DFT results

r2SCAN+rVV10 run on amorphous SiO2 with 4.1 OH per nm², band of the bend of OH bonded to Si (mixed with the antisymmetric Si-O stretch of O bonded to two Si; the lower in wavenumber of 2 such; one mode per cell) at the reacting site before the step O-H* + O-SiMe2(NMe2)* → (O)2SiMe2* + HNMe2 (earlier: SiMe2(NMe2)2 binds at O-H and loses NMe2 as HNMe2), 1.5 nm² cell (remark: one small patch, and a learned potential made the glass) finished: contribution of the assigned motion to the band = 61 %
r2SCAN+rVV10 run on β-Si3N4(0001) surface terminated with 6.0 NH2 and 6.0 NH per nm², band of the twist of NH2 bonded to Hf and Si (mixed with the wag of NH2 bonded to Hf and Si; the higher in wavenumber of 2 such; one mode per cell) at the reacting site before the step N-HfCl2(NH2)* + NH3 → N-HfCl(NH2)2* + HCl (earlier: HfCl4 binds at N-H and loses Cl as HCl, then NH3 replaces the grafted group's Cl with NH2, releasing HCl), slab model with a cell area of 1.5 nm² finished: contribution of the assigned motion to the band = 68 %
r2SCAN+rVV10 run on HfO2(-111) (monoclinic, clean surface), band of the Hf-N stretch of N bonded to two C and Hf (mixed with the torsion of CH3 bonded to N; one mode per cell) at the reacting site after the step SiMe2(NMe2)2 → SiMe2(NMe2)* + NMe2*, slab model with a cell area of 1.3 nm² (remark: the product may have lower forms; less sure, as it couples to atoms that were held) finished: contribution of the assigned motion to the band = 33 %